Computed values

rhombohedral Zr₅In₂C₃(011̄8) surface (R3̄m) | DFT (r2SCAN) | surface energy σ 1.9 J/m^2
orthorhombic HfTi₂N(041) surface (Cmmm) | DFT (r2SCAN) | surface energy σ 2.4 J/m^2
monoclinic CuV₂Te₄(111) surface (Pm) | DFT (r2SCAN) | surface energy σ 0.4 J/m^2
hexagonal Nb₂Fe₃Co(202̄1) surface (P6₃/mmc) | DFT (r2SCAN) | surface energy σ 2.7 J/m^2
orthorhombic dicalcium lead tetraoxide(010) surface (Pbam) | r2SCAN+rVV10 | surface energy σ 1.4 J/m^2
orthorhombic Sr₂Pd₃Bi₅(010) surface (Ibam) | r2SCAN+rVV10 | surface energy σ 0.6 J/m^2
L21 Ni₂MnSi(110) surface | DFT (r2SCAN) | surface energy σ 1.6 J/m^2
rhombohedral Sr₃ZnPtO₆(101̄1) surface (R3̄c) | r2SCAN+rVV10 (remark: may be polar) | surface energy σ 1.5 J/m^2
ZrFe4Al (F-43m), (211) surface | DFT (r2SCAN) | surface energy σ 2.2 J/m^2
orthorhombic La₂NiN₃(110) surface (Immm) | DFT (r2SCAN) | surface energy σ 1.0 J/m^2
monoclinic Hf₂Zr₂C₃(201) surface (C2/m) | DFT (r2SCAN) | surface energy σ 2.4 J/m^2
orthorhombic ZrMnFe(013) surface (Amm2) | DFT (r2SCAN) | surface energy σ 2.2 J/m^2
tetragonal Zr₃Te(101) surface (I4̄) | DFT (r2SCAN) | surface energy σ 1.3 J/m^2
orthorhombic BaHo₂NiO₅(013) surface (Immm) | r2SCAN+U | surface energy σ 1.1 J/m^2
monoclinic Be₂Sn₂As₃P(111) surface (C2) | r2SCAN+rVV10 (remark: may be polar) | surface energy σ 1.0 J/m^2
Ga2TeS2 (Cc), (010) surface | r2SCAN+rVV10 | surface energy σ 0.5 J/m^2
hexagonal Hf₃Sn(202̄1) surface (P6₃/mmc) | DFT (r2SCAN) | surface energy σ 1.7 J/m^2
monoclinic HgZn₂Se₃(010) surface (Cc) | DFT (r2SCAN) | surface energy σ 0.3 J/m^2
orthorhombic Tl₅Nb₂S₄Br₉(211) surface (Immm) | r2SCAN+rVV10 (remark: perhaps lowered by a distortion) | surface energy σ 0.2 J/m^2
tetragonal magnesium thioindate(001) surface (P4₁22) | DFT (r2SCAN) | surface energy σ 0.6 J/m^2
rhombohedral Fe₆CoSi(011̄2) surface (R3̄m) | DFT (r2SCAN) | surface energy σ 2.6 J/m^2
tetragonal Ta₄MoMn(001) surface (P4/mmm), no spin | DFT (r2SCAN) | surface energy σ 3.3 J/m^2
monoclinic La₂Al₇(112̄) surface (C2/m) | DFT (r2SCAN) (remark: perhaps lowered by a distortion) | surface energy σ 0.9 J/m^2
orthorhombic cesium tetrabromogallate(102) surface (Pnma) | DFT (r2SCAN) | surface energy σ 0.1 J/m^2
LaNiC2 (Amm2), (211) surface, no spin | DFT (r2SCAN) | surface energy σ 1.4 J/m^2
NaGaO2 (Pna21), (010) surface | DFT (r2SCAN) | surface energy σ 1.2 J/m^2
monoclinic ScTa(PO₄)₂(SO₄) (Cc), (111̄)-oriented surface | DFT (r2SCAN) (remark: may be polar) | surface energy σ 0.9 J/m^2
hexagonal WRu₃(202̄1) surface (P6₃/mmc) | DFT (r2SCAN) | surface energy σ 3.0 J/m^2
cubic In₃Si₂₃(100) surface (Pm3̄n) | DFT (r2SCAN) | surface energy σ 1.0 J/m^2
orthorhombic Sc₃Cu(031) surface (Pnma) | DFT (r2SCAN) | surface energy σ 1.5 J/m^2
rhombohedral Fe₆Co(101̄7) surface (R3̄m) | DFT (r2SCAN) | surface energy σ 2.6 J/m^2
monoclinic Cu₂HgSiSeS₃(010) surface (Cm) | DFT (r2SCAN) | surface energy σ 0.5 J/m^2